First-principles data

We ran DFT (PBEsol) on the Ag-Co-Cu-Al compound AgCo2Cu2Al5 (C2/m, monoclinic) and found that its V/N is 13.7 Å³ per atom.

We ran mBEEF on the Hf-Ag-In compound Hf4AgIn3 (I4/mmm, tetragonal) (biaxially strained by +3% in the (100) plane) and found that its average DOS within approximately ±0.2 eV of the Fermi level is 0.748 states/eV per atom.

We ran SevenNet-l3i5 (machine-learned potential) on the scandium nickel telluride Sc7Ni2Te2 (Imm2, orthorhombic) (uniaxially strained by -1.5% along [100]) and found that its V/N is 21.5 Å³ per atom.

When the Cu-Al compound CuAl (R-3m, rhombohedral) is calculated with N12, the average DOS within approximately ±0.2 eV of the Fermi level is 0.300 states/eV per atom, the ⟨v_F⟩ is 9.605 10⁵ m/s and the ΔE relative to Cmcm is 51.36 meV atom⁻¹.

We ran r2SCAN meta-GGA on PbTe (Cmcm) and found that its crystal density is 7.840 g/cm³, its mean nearest-neighbour distance is 3.288 Å, its a-axis length is 4.548 Å, its b lattice parameter is 7.876 Å, its lattice constant c is 7.919 Å and its minimum nearest-neighbour distance for Pb is 3.288 Å. Experimentally, PbTe (altaite, Fm-3m) has a density of 8.16 g/cm³ (293 K).

When C22H14N2 (P21/c, monoclinic) (under 1 GPa pressure) is calculated with HSE06+D3, the theoretical lowest direct bandgap is 2.844 eV.

We ran r2SCAN meta-GGA on Pd2AuMg (P42/mmc) (+1.5% uniaxial strain along [110]) and found that its V/N is 16.0 Å³ per atom.

When the zirconium zinc silicide Zr3Zn4Si2 (P-62m, hexagonal) is calculated with r2SCAN meta-GGA, the bulk elastic modulus is 126 GPa.